First-principles data

Task: estimate the GGA-PBEsol result for MoTaN<sub>2</sub> in #25 (remark: doubtful: it includes the strain energy of another functional's geometry).
Answer: E<sub>form</sub> -0.95 eV atom⁻¹

Q: What does PET-OMat-S (machine-learned potential) give for NiPtIr<sub>2</sub>Si<sub>4</sub> in #38?
A: The E<sub>form</sub> is -0.53 eV atom⁻¹.